| crystal | symmetry | case | method | remark | result |
|---|---|---|---|---|---|
| LaCuAlSi2 | I4mm | - | PET-OMat-S (machine-learned potential) | - | volume 19 Å^3/atom |
| SrMg2BiSb | Cmcm | - | r2SCAN+rVV10 | doubtful | harmonic mean of the directional hole effective masses 0.304 m₀ |
| orthorhombic ordered Sn0.125Si0.875 | #25 | at 0.5 GPa | LAK | - | volume 22 Å^3/atom |
| tetragonal TaV2N3 | #123 | on the lattice of TaNb2N3 | MS1 | - | N(E) within ~0.2 eV of EF 0.461 states/eV per atom; spin polarization near EF 12.02 %; max. atomic spin moment ms 1.439 μB |
| tetragonal NbAgGa2 | #123 | - | HSE06 | - | calculated E_gap 0.0 eV |
| hexagonal Fr3OI | #194 | - | PET-MAD-S 1.6+D3(BJ) (machine-learned potential) | - | VRH shear modulus G 4.36 GPa; modulus of elasticity (Hill average) 11.47 GPa; elastic modulus C11 17.89 GPa; elastic modulus C12 7.83 GPa; elastic modulus C13 1.95 GPa; elastic modulus C33 35.76 GPa |
| tetragonal HfZrTi2P2 | #107 | - | rev-vdW-DF2 | - | N(E) within ~0.2 eV of EF 0.503 states/eV per atom |
| tetragonal NaBeP | #129 | - | LAK | - | E_f -0.5 eV per atom |
| rhombohedral Sr2PtSe | #166 | - | vdW-DF-cx | - | E_f -1.4 eV per atom |
| orthorhombic TaPd5 | #65 | +0.8% biaxial strain in the (010) plane | HSE06 | - | lowest optical-branch frequency at the BZ center (negative for an imaginary mode) 85.55 cm⁻¹ |
| cubic ordered Ta0.5Nb0.5V2 | #216 | - | r2SCAN+SOC | - | volume 15 Å^3/atom |
| monoclinic Ca2LaNbO6 | #12 | - | r2SCAN | - | harmonic mean of the directional hole effective masses 2.252 m₀ |
| monoclinic Cd3Zn2Se3STe | #8 | +2% uniaxial strain along [010] | r2SCAN | - | volume 27 Å^3/atom |
| tetragonal BaAl3Si | #107 | on the lattice of BaGa3Si | PBEsol+SOC | - | N(E) within ~0.2 eV of EF 0.285 states/eV per atom |
| MgAg2TiS4 | I-42m | - | B3PW91 | - | calculated E_gap 2.5 eV |
| tetragonal RuIrGa2 | #123 | - | PBEsol | - | elastic modulus C13 172.7 GPa; elastic modulus C33 364.4 GPa; elastic modulus C44 105.4 GPa; ħω_p (directional average) 6.459 eV; Drude plasma frequency for light polarized in the basal plane 6.522 eV; Drude plasma energy ħω_p along the c axis 6.330 eV |